{"compound": "ordered Ni4Sn0.5Ge0.5", "space_group": "C2/m", "method": "DFT (r2SCAN)", "mean distance d_avg of the 11 nearest atoms from the Ni site [angstrom]": 2.538}